| formula | symmetry | theory | result |
|---|---|---|---|
| KLiSbCl₆ | P-31c | r2SCAN+rVV10 shifted to the HSE06 gap | calculated E_onset − E_g 2.07 eV; photon energy at which the direct absorption coefficient reaches 10 μm⁻¹ 4.81 eV; direct optical absorption coefficient α at λ = 589 nm 0.00 per μm; ideal solar cell efficiency η (thickness L = 0.5 μm, direct absorption) 1.1 % |
| Zr₂Pt₂GaBi | I-42d | r²SCAN | formation energy from the elements -1.00 eV/atom |
| Rb4SrU3O12 | Im-3m | r²SCAN | n(O 2p) per atom summed over filled states 4.7; centroid of the occupied O 2p PDOS (E_VBM = 0) -1.91 eV |
| AgZn2GaS4 | I-42m | r2SCAN shifted to the HSE06 gap | calculated E_onset − E_g 0.06 eV; photon energy at which the direct absorption coefficient reaches 10 μm⁻¹ 3.98 eV; direct optical absorption coefficient α at λ = 589 nm 0.00 per μm; ideal solar cell efficiency η (thickness L = 0.5 μm, direct absorption) 7.3 % |
| HfZrS | C2/m | r²SCAN | dip position in the reflection spectrum 440 nm; R at the reflectance dip 45 % |
| Ca8Fe5W3O24 | P-1 | r2SCAN+U | formation energy from the elements -2.62 eV/atom |
| BaNb2F12 | P1 | r²SCAN | density-of-states mass of conduction electrons 24 mₑ; effective density of states in the conduction band at 300 K 2.9e+21 per cm³; energy offset of the second conduction band from the first 0.05 eV; effective mass of a hole (m*_h) 25 mₑ; DOS effective mass m*_DOS (holes) 20 mₑ; 300 K effective density of valence-band states N_V 2.2e+21 per cm³ |
| Sn₅F₁₂ | P2₁/c | r²SCAN | density-of-states mass of conduction electrons 4.2 mₑ; effective density of states in the conduction band at 300 K 2.2e+20 per cm³; energy offset of the second conduction band from the first 0.00 eV; effective mass of a hole (m*_h) 3.0 mₑ; DOS effective mass m*_DOS (holes) 6.0 mₑ; 300 K effective density of valence-band states N_V 3.7e+20 per cm³ |
| nickel metasilicate | C2/c | r2SCAN+U | bulk modulus 125 GPa |
| RbNa₃Ca₄Cl₁₂ | Im-3 | r2SCAN+rVV10 | EFG tensor eigenvalue V_zz for Rb 0.00 ×10²¹ V/m²; EFG tensor eigenvalue V_zz for Na 1.69 ×10²¹ V/m²; electric field gradient asymmetry η at the sodium nucleus 0.14; absolute value of the nuclear quadrupole coupling constant of sodium 4.25 MHz; highest Na NQR frequency 2.13 MHz; EFG tensor eigenvalue V_zz for Ca 0.05 ×10²¹ V/m² |
| Cs₂LiTiCl₆ | Immm | HSE | max abs(m) in Ti atomic spheres 0.83 μ_B |
| La₅CO₄ | I4/m | r²SCAN | ρ × λ (worst axis) 15.1 ×10⁻¹⁶ Ω m² |
| Ba₂PdCu₃Sn₄ | P-4m2 | r²SCAN | EFG tensor eigenvalue V_zz for Ba 1.51 ×10²¹ V/m²; electric field gradient asymmetry η at the barium nucleus 0.38; absolute value of the nuclear quadrupole coupling constant of barium 8.59 MHz; highest Ba NQR frequency 4.40 MHz; EFG tensor eigenvalue V_zz for Pd 3.70 ×10²¹ V/m²; electric field gradient asymmetry η at the palladium nucleus 0.00 |
| Mg3Ni3MnO8 | R-3m | r2SCAN+U | net magnetization 0.20 Bohr magnetons per atom |
| BiSc₃S₆ | P2₁/m | r²SCAN | n(Bi 6s) per atom summed over filled states 2.0; centroid of the occupied Bi 6s PDOS (E_VBM = 0) -10.02 eV; n(Bi 6p) per atom summed over filled states 2.1; n(Sc 3d) per atom summed over filled states 1.6; n(S 3p) per atom summed over filled states 4.8; centroid of the occupied S 3p PDOS (E_VBM = 0) -2.27 eV |
| Tl3SbS3 | R3m | r2SCAN+rVV10 shifted to the HSE06 gap | long-wavelength limit of the optical refractive index n_∞ 3.02; high-frequency dielectric constant 9.10; 589 nm refractive index 3.69; double refraction at long wavelengths 0.192; birefringence at a wavelength of 589 nm 0.272; photon energy at which the direct absorption coefficient reaches 1 μm⁻¹ 1.99 eV |